Calculated properties

bare Ir(111) slab, surface Ir atom (bonded to 9 Ir, and to Sn of the adsorbate; 0.1 Å above the adsorbate-free surface's top heavy atom) beside reacted SnCl4 (split into Cl3Sn (on Ir) and Cl (on Ir)), areal coverage of 0.98 per square nanometer / r2SCAN on r2SCAN+rVV10 geometries (remark: other products may be lower) / Bader charge of Ir (ground state): -0.31 e / Bader charge of Ir (with the core hole, counting its charge): -0.44 e